Simulation summary

HISS gives the (001) surface of Ca2BN2F [Pnma] (5.0 Å film) a theoretical minimum direct band gap of 2.463 eV.
LDA+U gives Al2V2O7 [C2/c, #15] a largest local magnetic moment (spin contribution) of 1.031 μ_B.
LDA gives MgZr3 [Pmmn, #59] a mean atomic volume of 21.1 Å^3/atom.
HSE06 gives a substitutional Pb dopant (PbBi) in rhombohedral Bi (1-in-32 replacement) (remark: doubtful) a near-Fermi-level density of states (DOS, window half-width ≈ 0.4 eV) of 0.201 states/eV per atom.